## (101)-oriented alpha-cristobalite SiO₂ with 4.9 Q3 Si-OH surface sites per nm², band of the O-H stretch of hydrogen-bonded OH bonded to Si (one mode per cell) at the reacting site before the step Hf-O-H* + Ti(OMe)4 → Hf-O-Ti(OMe)3* + MeOH (earlier: HfCl4 binds at O-H and loses Cl as HCl, then H2O replaces the grafted group's Cl with OH, releasing HCl (three times)), 1.6 nm² cell
r2SCAN+rVV10 results
remark: such values missed their lab check in r2SCAN+rVV10
wave number (harmonic): 3357 cm-1
ω_harm (D in place of H): 2453 cm-1

## bare Pt(111), band of the symmetric Pt-O stretch of O bonded to three Pt (one mode per cell) at the reacting site after the step MoO2Cl2 → MoOCl2* + O*, 1.1 nm² cell
r2SCAN+rVV10 results
remark: such values missed their lab check in r2SCAN+rVV10; the product may have lower forms
wave number (harmonic): 454 cm-1

## ordered Hf₀.₅Zr₀.₅O₂ (Pc), Si incorporated on the Hf sublattice adjacent to Sr incorporated on the Hf sublattice (Si_{Hf}–Sr_{Hf}), polar orthorhombic phase, Hf and Zr in alternate (001) planes, charge -2, C1 symmetry, local vibrational mode: the 2nd highest of 3
HSE06 at r2SCAN's lattice results
remark: its lab check passed, but had no case like this
wave number within the harmonic approximation: 848 cm-1

## OH-functionalized Si(111) surface with one group bonded to each top-layer Si, band of the O-H stretch of OH bonded to Si (5 modes per cell) at the reacting site before the step O-H* + MoO2Cl2 → O-MoO2Cl* + HCl, 1.2 nm² cell
r2SCAN+rVV10 results
remark: an idealized termination
ω_harm (intensity-weighted mean): 3768 cm-1
anharmonic wavenumber ν̃_anh (Morse approximation): 3579 cm-1
ω_harm (D in place of H): 2743 cm-1

## 2H-WSe₂ (P6₃/mmc), N incorporated on the Se sublattice adjacent to O incorporated on the Se sublattice (N_{Se}–O_{Se}), 2H polytype, at the measured lattice, charge -1, C3v symmetry, local vibrational mode: the 4th highest of 5, 2-fold degenerate
r²SCAN results
wave number within the harmonic approximation: 435 cm-1
harmonic frequency ω with the defect oxygen atom labeled as ¹⁸O instead of ¹⁶O: 412 cm-1

## (101̄0) surface of AlN with one NH₂ group bonded to each outermost aluminum and one hydrogen atom to each outermost nitrogen, band of the scissor of NH2 bonded to Al (the higher in wavenumber of 2 such; 2 modes per cell) at the reacting site after the step N-H* + N-Hf(NH2)3* → (N)2Hf(NH2)2* + NH3 (earlier: HfCl4 binds at N-H and loses Cl as HCl, then NH3 replaces the grafted group's Cl with NH2, releasing HCl (three times)), 0.9 nm² cell
PBEsol results
remark: the product may have lower forms
ω_harm (intensity-weighted mean): 1503 cm-1

## 3C-SiC (F4̄3m), O incorporated on the C sublattice adjacent to a H interstitial defect (O_{C}–Hᵢ), 3C polytype, charge +1, C2v symmetry, local vibrational mode: the 2nd highest of 3
r²SCAN results
wave number within the harmonic approximation: 1236 cm-1
harmonic frequency calculated in the 90-atom host supercell with one k-point: 1239 cm-1
harmonic frequency ω with the defect oxygen atom labeled as ¹⁸O instead of ¹⁶O: 1231 cm-1

## clean Ir(111), band of the antisymmetric Mo-Cl stretch of Cl bonded to Ir and Mo (one mode per cell) at the reacting site after the step MoOCl4 → MoOCl3* + Cl*, 1.0 nm² cell
r2SCAN+rVV10 results
remark: such values missed their lab check in r2SCAN+rVV10; the product may have lower forms
wave number (harmonic): 308 cm-1

## β-Si₃N₄(0001) with surface densities of 6.0 nm⁻² for NH₂ and 6.0 nm⁻² for NH, band of the N-C stretch of CH3 bonded to N (mixed with the N-C stretch of CH2 bonded to C and N; C-C stretch of CH3 bonded to C; the higher in wavenumber of 2 such; one mode per cell) at the reacting site before the step N-Hf(NH2)(NEtMe)2* + NH3 → N-Hf(NH2)2(NEtMe)* + HNEtMe (earlier: Hf(NEtMe)4 binds at N-H and loses NEtMe as HNEtMe, then NH3 replaces the grafted group's NEtMe with NH2, releasing HNEtMe), 1.5 nm² cell
rev-vdW-DF2 results
remark: such values missed their lab check in r2SCAN+rVV10
wave number (harmonic): 1107 cm-1

## amorphous InGaZnO4 with 6.9 OH per nm², band of the O-H stretch of hydrogen-bonded OH bonded to two Zn (one mode per cell) at the reacting site after the step O-HfCl3* + H2O → O-HfCl2(OH)* + HCl (earlier: HfCl4 binds at O-H and loses Cl as HCl), 1.2 nm² cell
r2SCAN+rVV10 results
remark: such values missed their lab check in r2SCAN+rVV10; one small patch, and a learned potential made the glass; other bonds also changed, which the equation doesn't show; the product may have lower forms
wave number (harmonic): 3561 cm-1
ω_harm (D in place of H): 2593 cm-1

## Ru(0001) + 1/4 ML O (hcp hollows, 2×2), band of the antisymmetric C-H stretch of CH3 bonded to O (2 modes per cell) at the reacting site after the step MeOH → OMe* + H* (MeOH dissociates at a bond to H), 1.0 nm² cell
rev-vdW-DF2 results
remark: such values missed their lab check in r2SCAN+rVV10; the product may have lower forms
ω_harm (intensity-weighted mean): 3018 cm-1

## hydroxyl-covered (0001) facet of hexagonal-phase La₂O₃ (10.0 OH/nm²), gain peak (mostly the O-H stretch of OH bonded to three La) in the infrared difference spectrum (after less before, reacting groups only, field normal to the surface, 20 cm-1 line width) of the step O-H* + MoO2Cl2 → O-MoO2Cl* + HCl, 1.2 nm² cell
r2SCAN+rVV10 results
remark: such values missed their lab check in r2SCAN+rVV10; one of several forms of this termination; the product may have lower forms
wave number (harmonic): 3795 cm-1